First-principles data

DFT-r2SCAN predicts that Ag2SrSnCl6 (R3) has an average electron effective mass of 1.19 m_0.
DFT (LDA) predicts that Fe2Pt3Co (C2/m) has a DOS within ~0.2 eV of E_F of 0.984 states/eV per atom, a spin polarization near the Fermi level of -54.96 % and a maximum atom-resolved spin moment of 2.941 μB.
DFT-PBEsol gives Ca2CdSnN (P4/mmm) a (ρλ)_ab of 13.85 10⁻¹⁶ Ω m², a ρ_0 × λ (∥ c) of 12.83 10⁻¹⁶ Ω m², a polycrystalline Poisson's ratio ν (Hill average) of 0.263, a v_L (polycrystal) of 4.649 km/s, an aggregate shear-wave velocity V_S of 2.637 km/s and a Debye temperature (elastic) of 316.4 K.
r2SCAN+SOC predicts that BaSr2Zn3O6 (C2) (at 3 GPa) has a mean atomic volume of 15.2 Å³ per atom.
DFT-r2SCAN gives TaSi (Cmcm) a formation energy of -0.44 eV atom⁻¹.
DFT (LDA) gives BeZn2PbTe4 (P-42m) a mean atomic volume of 29.5 Å³ per atom.
DFT-r2SCAN gives MgRh2CuB (P4/mmm) (on the lattice of MgRh2PtB) an electron-phonon resistivity at 300 K of 48.2 μΩ·cm.
DFT-PBEsol predicts that NbWSiC3 (P3m1) has a mean atomic volume of 12.2 Å³ per atom.
HSE06+D3(BJ) gives Y4Se3SCl4 (Fmm2) (applied [100]–[001] shear of +0.75%) a calculated band-gap energy of 3.30 eV.
DFT-PBEsol gives Ti3Ir (Fm-3m) (remark: without LO-TO splitting) a highest Γ-point phonon frequency of 233 1/cm.
rev-vdW-DF2 gives Cd5HgSe4Te2 (P3m1) (+4.5% [11-20] uniaxial strain) (remark: doubtful: the gap is so narrow that the bands may be crossed or inverted) a calculated band-gap energy of 0.09 eV.
DFT-r2SCAN predicts that Sn3Ge3Se2S2Te2 (Cm) has an average electron effective mass of 0.18 m_0.